First-principles data

| crystal | symmetry | functional | bulk modulus [GPa] | lab value |
|---|---|---|---|---|
| Y2Si2O7 | P43212, No. 96 | r²SCAN | 158 | Y2Si2O7 (γ, P21/c): bulk modulus = 112 GPa (ceramic) |
| Sc3Hf | Pmmn, No. 59 | MACE-MPA-0 (machine-learned potential) | 61 | - |
| AlIn2N2Sb | Cm | r²SCAN | 98 | - |
| ordered BaGaSn0.5Ge0.5Sb3 | Pm, No. 6 | PET-OMat-S (machine-learned potential) | 28 | - |
| ordered PtTe0.75Se1.25 | Pm, No. 6 | PET-OMAD-S (machine-learned potential) | 82 | - |
| VFe4S4 | I4/m, No. 87 | MACE-MPA-0 (machine-learned potential) | 49 | - |
| Zr5NbB5 | C2/m | MACE-MPA-0 (machine-learned potential) | 150 | - |
| Ta2W3C5 | P-6m2, No. 187 | PET-MAD-S 1.6 (machine-learned potential) | 291 | - |